Calculated properties

| Formula | Symmetry | System | Functional | Remark | Result |
|---|---|---|---|---|---|
| amorphous InGaO_x (In/Ga = 1/2) | - | Ga atom (bonded to 5 O; 3.79 Å from the defect) at interstitial H (charge -1; as H on metal; nearest metals Ga at 1.5 Å, In at 3.0 Å, In at 3.0 Å, Ga at 3.1 Å and Ga at 3.2 Å) | r2SCAN | such values missed their lab check; a learned potential made the glass; usually not the lowest form at this charge; the sign means little, as η is near 1 | ⁷¹Ga quadrupole coupling constant (C_Q) 15.3 MHz; asymmetry η_Q of the quadrupole coupling tensor 0.98 |
| amorphous indium gallium zinc oxide with an atomic ratio of In:Ga:Zn = 1:3:6 | - | Zn atom (bonded to 4 O at 1.86 to 2.28 Å), pristine, quenched model 1 | r2SCAN | such values missed their lab check; a learned potential made the glass | C_Q(⁶⁷Zn) 44.3 MHz; asymmetry η_Q of the quadrupole coupling tensor 0.41 |
| H-covered InP(001)-2×2 | - | neutral Sb atom on P's site, one H on each dimer, 1.39 nm² cell | ωB97M-V//r2SCAN+rVV10 | r2SCAN+rVV10 missed its lab check | segregation energy from the ninth atomic layer to the top atomic layer (a covered site) (negative if favourable) -0.02 eV; segregation energy from the ninth atomic layer to the top atomic layer (a threefold site next to one anion) (negative if favourable) -0.69 eV; segregation energy from the ninth atomic layer to the third atomic layer (negative if favourable) -0.53 eV; segregation energy from the ninth atomic layer to the fifth atomic layer (negative if favourable) -0.04 eV; segregation energy from the ninth atomic layer to the seventh atomic layer (negative if favourable) -0.11 eV |
| cubic InAs | #216 | erbium atom occupying an indium lattice site, neutral point defects, number density 1·10²⁰ cm⁻³ | r2SCAN + T-matrix and Boltzmann transport | this method missed its lab check; the host's gap nearly or wholly closes in this functional | average phonon-defect scattering rate at 0.5 THz due to force-constant changes only 0.19 ns⁻¹; average phonon-defect scattering rate at 1 THz due to force-constant changes only 7.2 ns⁻¹; average phonon-defect scattering rate at 1.5 THz due to force-constant changes only 44 ns⁻¹; average phonon-defect scattering rate at 2 THz due to force-constant changes only 19 ns⁻¹ |